Simulation summary

According to r2SCAN, an O atom (bonded to 3 Ga; 2.98 Å from the defect) at interstitial H (charge -1; as a hydroxyl; nearest metals Ga at 2.4 Å, Ga at 2.5 Å, Zn at 2.8 Å, Ga at 2.9 Å and Ga at 3.1 Å) in a-InGaZnO₄ (remark: such values missed their lab check; a learned potential made the glass; metals trap two of the electrons, and in HSE06 such forms are almost never as stable as charge +1) has a ¹⁷O quadrupolar coupling constant C_Q of 4.74 MHz and a quadrupolar asymmetry parameter ηQ of 0.56.
According to r2SCAN with semicore states, an O atom (bonded to 4 In at 2.11 to 2.26 Å) in amorphous phase of In-Ga-Zn-O with 10:1:1 cation stoichiometry (defect-free, quenched sample 4) (remark: such values missed their lab check; a learned potential made the glass) has a ¹⁷O quadrupolar coupling constant C_Q of 0.99 MHz.
According to LAK on r2SCAN geometries, an O atom (bonded to 4 In; 2.60 Å from the defect) at interstitial H (charge -1; as a hydroxyl; nearest metals Ga at 2.3 Å, In at 2.6 Å, In at 2.7 Å, Ga at 2.7 Å and In at 2.9 Å) in amorphous phase of In-Ga-Zn-O with 2:2:1 cation stoichiometry (remark: such values missed their lab check; a learned potential made the glass; the structure isn't a minimum in HSE06; metals trap two of the electrons, and in HSE06 such forms are almost never as stable as charge +1) has a ¹⁷O quadrupolar coupling constant C_Q of 1.45 MHz.
At the LAK on r2SCAN geometries level, an O atom (bonded to 2 In and 2 Zn; 3.07 Å from the defect) at interstitial H (charge +1; as a hydroxyl; nearest metals Zn at 2.3 Å, Zn at 2.3 Å, Zn at 2.7 Å, Zn at 2.7 Å and Ga at 2.8 Å) in amorphous In-Ga-Zn oxide (In:Ga:Zn = 2:1:3) (remark: such values missed their lab check; a learned potential made the glass) shows a ¹⁷O quadrupolar coupling constant C_Q of 3.04 MHz.
According to r2SCAN, an O atom (bonded to 2 In and 1 Ga; 3.38 Å from the defect) at interstitial H (charge -1; as H on metal; nearest metals In at 1.8 Å, In at 2.6 Å, In at 3.2 Å, In at 3.4 Å and Ga at 3.4 Å) in amorphous phase of In-Ga-Zn-O with 1:2:1 cation stoichiometry (remark: such values missed their lab check; a learned potential made the glass; usually not the lowest form at this charge) has a ¹⁷O quadrupolar coupling constant C_Q of 5.18 MHz and a quadrupolar asymmetry parameter ηQ of 0.65.
According to HSE06 on r2SCAN geometries, an O atom (bonded to 3 In and 1 Zn at 2.04 to 2.23 Å) in amorphous phase of In-Ga-Zn-O with 3:2:1 cation stoichiometry (defect-free, quenched sample 1) (remark: such values missed their lab check; a learned potential made the glass) has a ¹⁷O quadrupolar coupling constant C_Q of 1.42 MHz.
According to r2SCAN, an O atom (bonded to 2 Ga; to 3 Ga without the defect; 3.74 Å from the defect) at interstitial H (charge -1; as a hydroxyl; nearest metals Ga at 2.4 Å, Ga at 2.4 Å, Ga at 2.8 Å, Ga at 3.0 Å and Ga at 3.3 Å) in a-Ga₂O₃ (remark: such values missed their lab check; a learned potential made the glass; metals trap two of the electrons, and in HSE06 such forms are almost never as stable as charge +1; includes a lasting rearrangement of the glass) has a ¹⁷O quadrupolar coupling constant C_Q of 5.05 MHz and a quadrupolar asymmetry parameter ηQ of 0.60.
At the HSE06 on r2SCAN geometries level, an O atom (bonded to 2 In and 1 Ga; 3.47 Å from the defect) at an O vacancy holding two H (charge +2; as one H on metal and a hydroxyl; the missing O was bonded to 2 In and 2 Zn; nearest metals Zn at 1.9 Å, In at 2.2 Å, In at 2.2 Å, Zn at 2.6 Å and Zn at 3.5 Å) in amorphous phase of In-Ga-Zn-O with 2:1:1 cation stoichiometry (remark: such values missed their lab check; a learned potential made the glass) shows a ¹⁷O quadrupolar coupling constant C_Q of 5.29 MHz.
According to r2SCAN, an O atom (bonded to 3 In; 3.61 Å from the defect) at an O vacancy holding one H (charge +1; as H on metal; the missing O was bonded to 3 In and 1 Ga; nearest metals In at 2.1 Å, In at 2.4 Å, In at 2.5 Å, Ga at 3.2 Å and Ga at 3.4 Å) in In-Ga-O in the amorphous phase (In:Ga at. ratio 3:1) (remark: such values missed their lab check; a learned potential made the glass; includes a lasting rearrangement of the glass) has a ¹⁷O quadrupolar coupling constant C_Q of 4.15 MHz and a quadrupolar asymmetry parameter ηQ of 0.84.
According to HSE06 on r2SCAN geometries, an O atom (bonded to 1 In and 3 Zn; 3.26 Å from the defect) at an O vacancy holding one H (charge -1; as H on metal; the missing O was bonded to 1 In, 1 Ga and 1 Zn; nearest metals In at 1.7 Å, In at 2.0 Å, In at 2.3 Å, Zn at 2.3 Å and Zn at 3.7 Å) in amorphous phase of In-Ga-Zn-O with 5:1:6 cation stoichiometry (remark: such values missed their lab check; a learned potential made the glass; the structure isn't a minimum in HSE06; metals trap two of the electrons, and in HSE06 such forms are almost never as stable as charge +1) has a ¹⁷O quadrupolar coupling constant C_Q of 2.32 MHz.
At the HSE06 on r2SCAN geometries level, an O atom (bonded to 1 In, 1 Ga and 1 Zn; 3.18 Å from the defect) at an O vacancy (charge 0; the missing O was bonded to 1 In, 1 Ga and 2 Zn; nearest metals Ga at 1.7 Å, Zn at 1.8 Å, Zn at 1.9 Å, In at 2.6 Å and Ga at 3.3 Å) in amorphous phase of In-Ga-Zn-O with 3:1:2 cation stoichiometry (remark: such values missed their lab check; a learned potential made the glass) shows a ¹⁷O quadrupolar coupling constant C_Q of 4.67 MHz.
At the HSE06 on r2SCAN geometries level, an O atom (bonded to 1 In, 1 Ga and 1 Zn at 1.78 to 2.12 Å) in amorphous In-Ga-Zn oxide (In:Ga:Zn = 1:3:2) (defect-free, quenched sample 2) (remark: such values missed their lab check; a learned potential made the glass) shows a ¹⁷O quadrupolar coupling constant C_Q of 4.88 MHz.
At the HSE06 on r2SCAN geometries level, an O atom (bonded to 3 In and 1 Ga; 3.18 Å from the defect) at interstitial H (charge -1; as H on metal; nearest metals In at 1.8 Å, Ga at 2.1 Å, In at 2.3 Å, Ga at 3.3 Å and In at 3.4 Å) in In-Ga-O in the amorphous phase (In:Ga at. ratio 1:1) (remark: such values missed their lab check; a learned potential made the glass; usually not the lowest form at this charge) shows a ¹⁷O quadrupolar coupling constant C_Q of 2.70 MHz.
At the HSE06 on r2SCAN geometries level, an O atom (bonded to 3 Ga; 3.74 Å from the defect) at an O vacancy holding two H (charge 0; as two H on metals; the missing O was bonded to 2 In, 1 Ga and 1 Zn; nearest metals In at 1.8 Å, Ga at 2.1 Å, Zn at 2.4 Å, In at 2.4 Å and In at 3.4 Å) in amorphous In-Ga-Zn oxide (In:Ga:Zn = 2:3:1) (remark: such values missed their lab check; a learned potential made the glass) shows a ¹⁷O quadrupolar coupling constant C_Q of 5.61 MHz.
According to HSE06 on r2SCAN geometries, an O atom (bonded to 1 In and 3 Zn; 3.08 Å from the defect) at an O vacancy holding two H (charge +2; as one H on metal and a hydroxyl; the missing O was bonded to 1 In and 3 Zn; nearest metals Zn at 1.9 Å, Zn at 1.9 Å, In at 2.4 Å, Zn at 2.5 Å and Zn at 3.0 Å) in amorphous In-Zn oxide (In:Zn = 1:3) (remark: such values missed their lab check; a learned potential made the glass) has a ¹⁷O quadrupolar coupling constant C_Q of 1.07 MHz.
According to HSE06 on r2SCAN geometries, an O atom (bonded to 2 In and 2 Zn; 3.35 Å from the defect) at interstitial H (charge -1; as a hydroxyl; nearest metals Zn at 2.7 Å, In at 2.7 Å, In at 2.8 Å, Zn at 2.8 Å and In at 3.0 Å) in In-Zn-O in the amorphous phase (In:Zn at. ratio 1:1) (remark: such values missed their lab check; a learned potential made the glass; it may ionize in a larger cell; metals trap two of the electrons, and in HSE06 such forms are almost never as stable as charge +1; includes a lasting rearrangement of the glass) has a ¹⁷O quadrupolar coupling constant C_Q of 1.87 MHz.
According to r2SCAN with semicore states, an O atom (bonded to 2 In and 1 Ga at 1.85 to 2.15 Å) in amorphous phase of In-Ga-Zn-O with 1:1:2 cation stoichiometry (defect-free, quenched sample 2) (remark: such values missed their lab check; a learned potential made the glass) has a ¹⁷O quadrupolar coupling constant C_Q of 4.32 MHz.
According to r2SCAN with semicore states, an O atom (bonded to 1 In and 3 Zn at 1.95 to 2.22 Å) in In-Zn-O in the amorphous phase (In:Zn at. ratio 1:5) (defect-free, quenched sample 2) (remark: such values missed their lab check; a learned potential made the glass) has a ¹⁷O quadrupolar coupling constant C_Q of 2.13 MHz.
At the HSE06 on r2SCAN geometries level, an O atom (bonded to 1 Ga and 2 Zn; 3.68 Å from the defect) at interstitial H (charge +1; as a hydroxyl; nearest metals Zn at 2.5 Å, Zn at 2.7 Å, In at 2.7 Å, Zn at 2.7 Å and Ga at 2.8 Å) in amorphous phase of In-Ga-Zn-O with 1:3:6 cation stoichiometry (remark: such values missed their lab check; a learned potential made the glass; includes a lasting rearrangement of the glass) shows a ¹⁷O quadrupolar coupling constant C_Q of 3.57 MHz.
According to r2SCAN, an O atom (bonded to 3 In and 1 Zn; 3.19 Å from the defect) at an O vacancy holding one H (charge +1; as H on metal; the missing O was bonded to 3 In and 1 Zn; nearest metals Zn at 1.6 Å, In at 2.1 Å, In at 2.6 Å, Zn at 3.0 Å and In at 3.0 Å) in amorphous phase of In-Ga-Zn-O with 5:1:3 cation stoichiometry (remark: such values missed their lab check; a learned potential made the glass) has a ¹⁷O quadrupolar coupling constant C_Q of 1.83 MHz and a quadrupolar asymmetry parameter ηQ of 0.67.
At the r2SCAN level, an O atom (bonded to 4 Zn; 2.93 Å from the defect) at interstitial H (charge -1; as H on metal; nearest metals Zn at 1.7 Å, Zn at 1.8 Å, Zn at 2.2 Å, Zn at 2.7 Å and Zn at 2.9 Å) in amorphous In-Ga-Zn oxide (In:Ga:Zn = 1:1:4) (remark: such values missed their lab check; a learned potential made the glass; usually not the lowest form at this charge) shows a ¹⁷O quadrupolar coupling constant C_Q of 3.68 MHz and a quadrupolar asymmetry parameter ηQ of 0.70.
At the LAK on r2SCAN geometries level, an O atom (bonded to 3 Ga and 1 Zn; 2.62 Å from the defect) at interstitial H (charge -1; as H on metal; nearest metals Ga at 1.7 Å, Ga at 2.0 Å, Ga at 2.2 Å, Ga at 2.7 Å and Ga at 2.9 Å) in Ga-Zn-O in the amorphous phase (Ga:Zn at. ratio 5:1) (remark: such values missed their lab check; a learned potential made the glass; usually not the lowest form at this charge) shows a ¹⁷O quadrupolar coupling constant C_Q of -1.47 MHz.
According to LAK on r2SCAN geometries, an O atom (bonded to 3 In and 1 Zn; to 2 In and 1 Zn without the defect; 3.86 Å from the defect) at an O vacancy holding one H (charge +1; as H on metal; the missing O was bonded to 3 In and 1 Zn; nearest metals Zn at 1.9 Å, In at 2.1 Å, In at 2.2 Å, In at 2.4 Å and In at 3.6 Å) in amorphous phase of In-Ga-Zn-O with 4:1:1 cation stoichiometry (remark: such values missed their lab check; a learned potential made the glass) has a ¹⁷O quadrupolar coupling constant C_Q of -1.73 MHz.
At the r2SCAN level, an O atom (bonded to 2 In and 1 Ga; 3.00 Å from the defect) at an O vacancy (charge +2; the missing O was bonded to 3 In and 1 Ga; nearest metals In at 2.1 Å, Ga at 2.1 Å, In at 2.4 Å, In at 2.7 Å and Ga at 3.1 Å) in amorphous In-Ga oxide (In:Ga = 2:1) (remark: such values missed their lab check; a learned potential made the glass) shows a ¹⁷O quadrupolar coupling constant C_Q of 4.75 MHz and a quadrupolar asymmetry parameter ηQ of 0.33.
At the r2SCAN level, an O atom (bonded to 2 In and 2 Zn; 2.98 Å from the defect) at an O vacancy holding one H (charge +1; as H on metal; the missing O was bonded to 4 In; nearest metals In at 2.0 Å, In at 2.2 Å, In at 2.8 Å, In at 3.0 Å and In at 3.6 Å) in amorphous In-Zn oxide (In:Zn = 5:1) (remark: such values missed their lab check; a learned potential made the glass) shows a ¹⁷O quadrupolar coupling constant C_Q of 2.17 MHz and a quadrupolar asymmetry parameter ηQ of 0.19.
At the r2SCAN level, an O atom (of a hydroxyl; neighbours In at 2.25 Å (which has 5 O), In at 2.30 Å (6 O), In at 2.35 Å (6 O); H at 0.996 Å; 1.0 Å from the defect) at interstitial H (charge +1; as a hydroxyl; nearest metals In at 2.6 Å, In at 2.6 Å, In at 2.9 Å, In at 3.0 Å and In at 3.2 Å) in a-In₂O₃ (remark: such values missed their lab check; a learned potential made the glass) shows a ¹⁷O quadrupolar coupling constant C_Q of -4.77 MHz and a quadrupolar asymmetry parameter ηQ of 0.63.
According to LAK on r2SCAN geometries, an O atom (bonded to 3 In and 1 Zn; 3.20 Å from the defect) at an O vacancy holding one H (charge +1; as H on metal; the missing O was bonded to 3 In and 1 Zn; nearest metals Zn at 2.1 Å, In at 2.1 Å, In at 2.6 Å, In at 3.1 Å and In at 3.2 Å) in amorphous In-Zn oxide (In:Zn = 1:2) (remark: such values missed their lab check; a learned potential made the glass) has a ¹⁷O quadrupolar coupling constant C_Q of -1.35 MHz.
According to r2SCAN, an O atom (bonded to 2 In and 2 Ga; 2.84 Å from the defect) at an O vacancy holding one H (charge +1; as H on metal; the missing O was bonded to 3 In; nearest metals In at 2.1 Å, In at 2.1 Å, In at 2.1 Å, Ga at 3.5 Å and In at 3.8 Å) in amorphous In-Ga-Zn oxide (In:Ga:Zn = 3:1:1) (remark: such values missed their lab check; a learned potential made the glass) has a ¹⁷O quadrupolar coupling constant C_Q of 4.29 MHz and a quadrupolar asymmetry parameter ηQ of 0.58.